Simulation summary

r2SCAN+SOC gives TiPt₄Au₄ (No. 8) (remark: doubtful: it includes the strain energy of another functional's geometry) a mixing enthalpy with respect to I4/mmm TiPt₈ and I4/mmm TiAu₈ of -17.78 meV atom⁻¹.